According to B2GP-PLYP-D3(BJ)//ωB97X-D3(BJ), the gas-phase ion-pair formation e⁻ + SnMe3(OiPr) → SnMe2(OiPr)⁺ + CH3⁻ + e⁻ (remark: not checked against measurements) has a thermochemical threshold at 0 K of 9.27 eV.
According to rev-vdW-DF2, the band of the free N-H stretch of weakly hydrogen-bonded NH2 bonded to Si (one mode per cell) at the reacting site after the step N-HfCl3* + NH3 → N-HfCl2(NH2)* + HCl (earlier: HfCl4 binds at N-H and loses Cl as HCl) on β-Si3N4(0001) surface terminated with 6.0 NH2 and 6.0 NH per nm² (1.5 nm² supercell) (remark: the product may have lower forms) has an average interatomic distance in the bonds that stretch of 1.022 angstrom.
According to r²SCAN with HSE06 band edges, Si(O) in rutile GeO2 (remark: an unsure finite-size correction; such peaks were too low in GaN) has an emission peak energy for radiative hole capture in charge state +2 of 1.23 eV.
At the HSE06 on r²SCAN geometries level, an O atom (neighbours Ga at 1.89 Å (which has 5 O), Zn at 2.20 Å (4 O), In at 2.20 Å (6 O), In at 2.21 Å (5 O), Zn at 2.47 Å (4 O); 2.78 Å from the defect) at an O vacancy holding one H (charge +1; as H on metal; the missing O was bonded to 2 In and 2 Zn; nearest metals Zn at 1.7 Å, Zn at 2.0 Å, In at 2.1 Å, In at 3.0 Å and In at 3.5 Å) in a-InGaZnO4 (cooling rate 270 K/ps) (remark: such values missed their lab check; a learned potential made the glass) shows a ¹⁷O QCC (C_Q) of -1.49 MHz and a η_Q of 0.59.
At the r²SCAN+rVV10 level, polar orthorhombic (Pca21) HfO2 with Sr on 6.25% of the cation sites and compensating vacancies on 3.12% of the O sites (no applied stress, Hf30Sr2O62 quasirandom supercell (one configuration), homogeneous reversal via polar-spacer layer interchange) (remark: not checked against measurements; the band's highest image may be no saddle) shows a ferroelectric switching energy barrier of 69.9 meV per formula unit.
At the HISS level, near-interface N vacancy in Si4O5N2/Si(001) (3-coordinated site (all Si) in amorphous Si4O5N2, 1.9 Å away from interface 2) (remark: one site in one model; shallow levels aren't counted; the defect moves or rebonds away from this site) shows a charge state of lowest formation energy over the whole Si band gap of 1 e.
At the scalar-relativistic Hartree-Fock level, the Sr + Zr system (two neutral atoms in free space) (energies in the center-of-mass system, collision at zero impact parameter, lowest state found) (remark: not checked against measurements) shows a classical turning point at 1 eV of 2.578 angstrom, a classical turning point at 3 eV of 2.229 angstrom, a classical turning point at 10 eV of 1.842 angstrom, a classical turning point at 30 eV of 1.518 angstrom, a classical turning point at 100 eV of 1.191 angstrom and a classical turning point at 300 eV of 0.914 angstrom.
According to r²SCAN, the antiphase domain boundary on (112) in Ru1 Ti1 (space group Pm-3m, cubic) (displacement vector 1/2[11-1]) (remark: rough) has an expansion normal to the fault plane of 0.13 angstrom.
According to r²SCAN+rVV10//rev-vdW-DF2, the dissociation of adsorbed CH2CHNH2 into adsorbed CH2CHNH and H on the Al/Ni-terminated NiAl(110) surface (remark: the same calculation in rev-vdW-DF2 missed its lab check) has a barrier height from the adsorbed reactant to the transition state of 0.90 eV and an E_a,app (from the gas-phase reactant) of -0.20 eV.
At the LAK on r²SCAN geometries level, an O atom (neighbours Ga at 1.78 Å (which has 3 O), Zn at 1.90 Å (4 O), Zn at 1.97 Å (5 O); 2.91 Å from the defect) at an O vacancy (charge +1; the missing O was bonded to 1 Ga and 3 Zn; nearest metals Ga at 1.8 Å, Zn at 1.9 Å, Zn at 2.1 Å, Zn at 2.6 Å and Zn at 3.3 Å) in amorphous In-Ga-Zn oxide (In:Ga:Zn = 1:3:6) (remark: not checked against measurements; a learned potential made the glass; this form is never the stable one in HSE06) shows a ¹⁷O Fermi contact term of -40.0 MHz, a ¹⁷O HFC tensor principal value of least magnitude of -25.1 MHz, a principal ¹⁷O hyperfine coupling constant of intermediate magnitude of -25.5 MHz and a ¹⁷O hyperfine principal value (largest in magnitude) of -69.6 MHz.
According to r²SCAN, GaN (space group P63mc) (wurtzite structure, in tension along [2-1-10], other stresses relaxed) has an energy relative to the unstrained structure at 1% tensile strain of 1.0 meV/atom, an energy relative to the unstrained structure at 2.5% tensile strain of 6.4 meV/atom, an energy relative to the unstrained structure at 5% tensile strain of 24.6 meV/atom, an energy relative to the unstrained structure at 7.5% tensile strain of 53.1 meV/atom, an energy relative to the unstrained structure at 10% tensile strain of 90.6 meV/atom and an energy relative to the unstrained structure at 12.5% tensile strain of 135.2 meV/atom.
At the harmonic transition-state theory on optB88-vdW//rev-vdW-DF2 level, the reaction acac* + O* → CH3C(O)CHC(CH2)O* + OH* on Ru(10-11) (acac: acetylacetonate) (remark: the same calculation in rev-vdW-DF2 missed its lab check on barriers) shows a log10 of the forward rate constant in s⁻¹ at 200 °C, per site at unit coverages of 1.9, a log10 of the forward rate constant in s⁻¹ at 300 °C, per site at unit coverages of 3.8, a log10 of the forward rate constant in s⁻¹ at 400 °C, per site at unit coverages of 5.2 and a common logarithm of the rate constant of the back reaction in s⁻¹ per site, at 300 °C and unit coverages of 3.8.
According to LAK with a full core hole on r²SCAN geometries, an O atom (neighbours Ga at 1.85 Å (which has 4 O), In at 2.11 Å (6 O), In at 2.20 Å (6 O)) in amorphous In-Ga-O with In:Ga = 3:1 (defect-free, melt-quenched sample 3, broadened by 1 eV, energy scale aligned to the experimental peak of ZnO) (remark: not checked against measurements; a learned potential made the glass) has a X-ray absorption cross-section σ at O K-edge peak 1 of 3 of 1.07 Mb, a maximum cross-section σ_max of O K-edge absorption peak 2 of 3 of 0.69 Mb and an O K-edge absorption cross section at the 3rd of 3 peaks of 0.66 Mb.
According to HSE06-D3(BJ)//r²SCAN+rVV10, acetylacetone (enol) adsorbed on AlN(0001), with NH2 on three in four of the top Al atoms and NH3 on the rest (1.00 nm² cell) (remark: not checked against measurements; the polar slab has an unscreened field) has a molecular adsorption energy, E(surface + molecule) − E(surface) − E(molecule) of -0.58 eV.
According to r²SCAN, the 12 O atoms (those within 4 Å of the defect) at an O vacancy holding one H (charge +1; as H on metal; the missing O was bonded to 1 In, 1 Ga and 1 Zn; nearest metals Ga at 1.8 Å, Zn at 1.9 Å, In at 2.2 Å, In at 3.5 Å and Ga at 3.5 Å) in amorphous phase of In-Ga-Zn-O with 2:1:2 cation stoichiometry (remark: not checked against measurements; a learned potential made the glass; without the cell's charged background, about 0.2 eV higher per unit of positive charge) has an average initial-state O 1s BE shift vs. the same atoms in the defect-free cell of 0.17 eV.
At the rev-vdW-DF2 level, AlHBr2 adsorbed on Al-terminated Al3Ta(110) shows a shortest Al(adsorbate)–Al(surface) bond length of 2.62 angstrom, a minimum adsorbate–surface Al–Ta distance of 2.69 angstrom, a minimum adsorbate–surface Br–Al distance of 2.75 angstrom, a minimum adsorbate–surface H–Al distance of 1.76 angstrom, a r(Al–Br) within the adsorbate of 2.42 angstrom and a r(Al–H) within the adsorbate of 1.77 angstrom.
At the HSE06 level, the V(O)-H(i) complex in ordered Hf0.5Zr0.5O2 (space group Pc, monoclinic) (polar orthorhombic phase, Hf and Zr in alternate (001) planes, charge -2, spin 1/2, on the O site with 1 Hf and 2 Zr at a mean 2.11 Å, about C1 symmetry, nucleus: Zr with 1 H at 2.10 Å and 6 O at 2.10 to 2.75 Å, 3.17 Å from the atom with the most spin) shows a site spin magnetisation (Voronoi-cell integration) of 0.268 electrons, a s contribution to the site's PAW-sphere spin magnetisation of 0.027 electrons, a p-orbital spin population in the atom's PAW sphere of 0.002 electrons, an atomic d spin population ρ_d (PAW sphere) of 0.174 electrons and a f-orbital spin population in the atom's PAW sphere of 0.001 electrons.
According to RPBE on r²SCAN+rVV10 geometries, single Rh atom on suspended 1H-MoS2 monolayer with a 21.8° 5-7 tilt grain boundary having S-S bonds (remark: not checked against measurements; assumes that the spin changes freely; leaving the opening costs more) has an activation energy for penetration of the sheet from its lowest-energy site of 1.71 eV.
According to r²SCAN+rVV10, an S atom (in C2H5S; bonded to C, and to Si of the surface; accepting an H bond from O) of reacted EtSH (split into C2H5S (on Si) and H (on O)) on dried amorphous SiO2, with strained, exposed Si and 1.4 free OH per nm² (coverage 0.69 per nm²) (remark: one small patch, and a learned potential made the glass; the surface is metastable, as it has a lower form; other products may be lower) has a d(S–C) of 1.86 angstrom, a S–Si bond length to the surface of 2.14 angstrom, a length of the hydrogen bond accepted from oxygen, measured between H and the acceptor of 2.11 angstrom and a vertical position with respect to the top non-H surface atom prior to adsorption of 0.5 angstrom.
According to LC-ωPBE-D3(BJ)/SMD//B3LYP-D4, the aqueous cleavage of the Si-Si bond of SiH(SiH3)2-SiH3 (a cluster model of silicon) by OH⁻ with N(CH3)4⁺ (3 further explicit waters, etchant at 1 mol/L, its parts already together, associative path) (remark: this method missed its lab check) has a complexation free energy at 25 °C (reactant complex minus separated reactants) of 26.3 kJ mol⁻¹, a ΔG_TS1 relative to the sum of the isolated reactants (Si–O bond making, T = 25 °C) of 53.0 kJ mol⁻¹, a G_rel of the 1st intermediate (adduct, T = 25 °C, referenced to separated reactants) of 40.8 kJ mol⁻¹, a ΔG(TS2, Si–Si cleavage) vs. separated reactants at 25 °C of 72.5 kJ mol⁻¹, a relative free energy of the bond-cleaved second intermediate bearing a new group on its center (25 °C, sum of isolated reactants set to zero) of 56.9 kJ mol⁻¹ and a relative free energy of the product complex (PC) at 25 °C, with the sum of the isolated reactants set to zero of -45.3 kJ mol⁻¹.
According to HISS, a Si dangling bond (backed by one Ge, one O and one Si) with P in place of the Si near the interface of HfO2/SiO2 on Si0.5Ge0.5(001) strained to Si (0.6 Å into Si0.5Ge0.5 from interface 1 (top (001) face of Si0.5Ge0.5, in contact with SiO2)) (remark: one site in one model; shallow levels aren't counted) has a lowest-energy charge state over the entire Si0.5Ge0.5 bandgap of 0.00 e.
At the rev-vdW-DF2//r²SCAN+rVV10 level, the reaction O(surface) + Br2(g) → 2 Br(surface) + 1/2 O2(g) on initially bare bixbyite In2O3(111), after replacing 6.8 O per nm² by 2 Br each (1.78 nm² cell) (remark: not checked against measurements; a rebuilt layer, which a real surface needn't reach) shows an avg. reaction energy, zero to current coverage of -0.15 eV.
At the transition-state theory on r²SCAN+rVV10 (no better than guessing on published processes) level, the initial uptake of bis(cyclopentadienyl)cobalt after the inhibitor bis(dimethylamino)dimethylsilane (100 Pa; a full layer wherever it stays) on clean copper (111) versus OH-terminated amorphous SiO2 (4.1 OH/nm²) (precursor pressure at the surface 10 Pa) (remark: this method missed its lab check on sticking probabilities; first steps on ideal surfaces, not a film's selectivity; one patch of a glass that a learned potential made; the slab has a lower form; this approach missed its lab check on selectivity; uptake on Cu(111) may be too high; uptake on SiO2 may be too high) shows a log10[uptake rate on Cu(111) / uptake rate on SiO2] at 150 °C of 23.9, a log10[uptake rate on Cu(111) / uptake rate on SiO2] at 250 °C of 19.2 and a log10[uptake rate on Cu(111) / uptake rate on SiO2] at 350 °C of 16.1.
According to PBEsol, B interstitial at the 1/2⟨110⟩ edge dislocation in Rh (space group Fm-3m, cubic) (slip vector 1/2⟨110⟩ on (111), line sense along ⟨112⟩, one defect per 9.3 Å of dislocation length) (remark: the same calculation in r2SCAN missed its lab check in other metals) has an E_b to the dislocation, positive if attractive of 0.81 eV.
At the PBEsol on HSE06 geometries level, Ge on Si's site next to Zn on Si's site in diamond cubic Si (space group Fd-3m) (charge 0, spin 1, about Cs symmetry, nucleus: Si with 3 Si at 2.35 to 2.36 Å and 1 Ge at 2.40 Å, 2.4 Å from the atom with the most spin, mean of 2 alike) (remark: the ground state is unsure) shows a site spin magnetisation (Voronoi-cell integration) of 0.041 electrons.
At the rev-vdW-DF2 level, N-site OH substitutional in a freestanding hexagonal BN sheet (remark: the conduction band edge is a weakly bound state; such values missed their lab check) shows a (2+/0) level's depth below the conduction band minimum of 5.22 eV.
According to HSE06 (partly with r²SCAN force constants) + T-matrix and Boltzmann transport, Hf(C) in 3C-SiC (space group F-43m, cubic) (neutral, Hf relaxed off-center, resembling a vacancy-interstitial pair) (remark: the same calculation in r2SCAN missed its lab check; may not be converged in the phonon mesh; from a small supercell, whose images affect the defect strongly) has a critical defect density n_c for a 10% loss of lattice thermal conductivity (LTC) at 300 K of 1.3e+18 cm⁻³ and a critical defect density n_c for a 50% loss of lattice thermal conductivity (LTC) at 300 K of 2e+19 cm⁻³.
According to transition-state theory on r²SCAN+rVV10, the reaction Ru(EtCp)2 → Ru(EtCp)* + EtCp* (Ru(EtCp)2 = bis(ethylcyclopentadienyl)ruthenium) at a full inhibitor layer of butanethiol (bound by BuSH → C4H9* + S* + ½ H2; 2.7 per nm²) on clean (110) surface of tungsten (surface cell area 1.48 nm², p = 10 Pa) (remark: not checked against measurements; a structure isn't fully relaxed; from a constrained structure, not a true saddle; the final products' energy is unknown; the inhibitors move aside, over an unknown barrier; with estimated vibrations) has a log₁₀ of the net reaction rate per surface site (s⁻¹) at 150 °C, side reactions ignored of -41.4, a log₁₀ of the net reaction rate per surface site (s⁻¹) at 250 °C, side reactions ignored of -33.8 and a log₁₀ of the net reaction rate per surface site (s⁻¹) at 350 °C, side reactions ignored of -28.6.
At the rev-vdW-DF2 level, TiBr4 adsorbed at the bare (110) facet of RuAl (undissociated, 1.00 molecules/nm²) (remark: partly dissociated, with a bond stretched by over 18%; at best metastable, as a reacted form is lower in r2SCAN+rVV10) shows a shortest Ti-Ru bond length between adsorbate and surface of 2.13 angstrom.
According to HSE06-D3(BJ)//r²SCAN+rVV10, the reaction ZrCl* + 3 F* → Zr vacancy + ZrF3Cl(g) at a top Zr atom (originally bonded to 6 F) on β-ZrF4(100) surface (surface unit cell of 1.54 nm²) (remark: not checked against measurements) has a desorption energy of the etching product of 3.07 eV.
According to r²SCAN on HSE06 geometries, V(Al) in theta-Al2O3 (charge 0, spin 3/2, on the Al site with 4 O at a mean 1.77 Å, about C2 symmetry, nucleus: Al with 6 O at 1.86 to 2.03 Å, 4.35 Å from the atom with the most spin, mean of 2 alike) (remark: the ground state is unsure) has a quadrupole coupling constant C_Q(²⁷Al) of -4.84 MHz and a site spin magnetisation (Voronoi-cell integration) of -0.003 electrons.
According to HISS, vacant O site in amorphous Ga2O3 (sample #6 (180 atoms), Fermi level at the CBM, relative to ½O2) (remark: a learned potential made the glass; not checked against measurements; corrected for the glass's own relaxation) has a formation energy of the most favorable site in the +2 charge state of 4.61 eV.